| crystal | symmetry | system | theory | remark | result |
|---|---|---|---|---|---|
| copper | Fm-3m | randomly distributed H interstitials, N_defects/N_sites = 2.9/100, static ions, directional average | LDA + Kubo-Greenwood on PBEsol geometries | not checked against measurements | ρ0 3.5 μΩ-cm; residual resistivity per unit defect concentration 1.2 μΩ cm per % of sites |
| aluminium | Fm-3m | Si randomly substituted for Al, N_defects/N_sites = 5.8/100, static ions, directional average | LDA + Kubo-Greenwood on PBEsol geometries | not checked against measurements | ρ0 2.7 μΩ-cm; residual resistivity per unit defect concentration 0.47 μΩ cm per % of sites |
| titanium disilicide | Cmcm | Si randomly substituted for Ti, 12.1 defects per 100 lattice sites, i.e. 36% of the Ti sublattice, static lattice, directionally averaged | LDA + Kubo-Greenwood on PBEsol geometries | not checked against measurements; the lattice partly rebuilt itself on relaxing; not fully relaxed | ρ0 144 μΩ-cm; residual resistivity per unit defect concentration 12 μΩ cm per % of sites |
| Al6Re | Cmcm | antisite disorder, long-range order parameter 0.00, where 1 is ordered and 0 random, atoms at rest, averaged over directions | LDA + Kubo-Greenwood on PBEsol geometries | not checked against measurements; the perfect host distorts too; the lattice partly rebuilt itself on relaxing; a cell changed shape, which a film might not allow; not fully relaxed | ρ0 139 μΩ-cm |